Calculated properties

At the N12 level, the (0001) face of NiGeO₃ (space group R-3, no. 148) (18.2 Å thick) shows a magnetic moment of 0.40 μB per atom.

According to DFT-r2SCAN, Cd3HgSSe3 (space group Amm2) has a directional harmonic mean hole mass ⟨1/m_h*⟩⁻¹ of 0.165 m_e, a G_Hill of 15.17 GPa, an aggregate Young's modulus Y (VRH) of 41.57 GPa, an excess enthalpy over a mechanical mixture of Amm2 Cd₄SSe₃ and Amm2 Hg₄SSe₃ of 7.042 meV/atom, a VRH Poisson's ratio of 0.370 and an aggregate compressional wave velocity V_P of 3.520 km/s.

According to DFT-r2SCAN, the (11-20) surface of ZnSiO3 (space group R3m) (7.8 Å film) has a γ_surf of -0.01 J/m2.

At the DFT-r2SCAN level, a V(Se)⁰ center (next to 1 As) in a sheet of AsSe₂ (30 atoms/cell) (remark: doubtful) shows a CBM depth below vacuum of 3.94 eV.

At the DFT-PBEsol level, a Sn(Zn) center in Y₄Ag₃Zn (space group P4/mmm, no. 123) (sublattice concentration 1/4) shows an average DOS within approximately ±0.4 eV of the Fermi level of 0.858 states/eV per atom.

According to DFT-PBEsol, a V(O)⁰ center in Hg₂NiTeO₆ (space group R-3, no. 148) (40 atoms/cell) (remark: not the ground state; doubtful: the moment doesn't fit the electron count, so bands are partly filled on this k-mesh) has an average DOS within approximately ±0.4 eV of the Fermi level of 0.152 states/eV per atom, a spin polarisation in the vicinity of the Fermi level of -55.65 %, a total magnetic moment per cell of 7.895 Bohr magnetons and a largest atomic spin magnetic moment of 1.542 Bohr magnetons.

At the DFT-PBEsol level, the (1 0 0) face of CaAg₂Zn₂ (space group I4/mmm, no. 139) (8.3 Å thick) shows a γ_surf of 0.94 J/m2.

At the optPBE-vdW level, the (0 1 0) face of Ti₂Pd₃ (space group Cmcm, no. 63) (4.7 Å thick) shows a WF of 4.53 eV.

At the DFT-r2SCAN level, ordered In₀.₅Ga₀.₅S (space group I4/mcm, no. 140) shows a theoretical density of 4.399 g/cm³, an average nearest-neighbor distance ⟨d_NN⟩ of 2.487 angstrom, an a-axis length of 7.851 angstrom, a lattice constant c of 6.090 angstrom and an average nearest-neighbor distance around S (CN = 2) of 2.301 angstrom.

At the DFT-PBEsol level, the (0 1 0) face of V₃Se₄ (space group C2/m, no. 12) (6.7 Å thick) (remark: not the ground state; doubtful) shows a γ_surf of 0.99 J/m2.

According to PET-MAD-S 1.6 (machine-learned potential), ordered Mg₂Si₀.₅Ge₀.₅Se₄ (space group F-43m, no. 216) has a bulk modulus B of 62 GPa.

At the DFT-HSE06 level, a Se(S) center (3-fold site) in SrMo₆S₈ (space group R-3, no. 148) (sublattice concentration 1/16) shows an average DOS within approximately ±0.4 eV of the Fermi level of 0.360 states/eV per atom.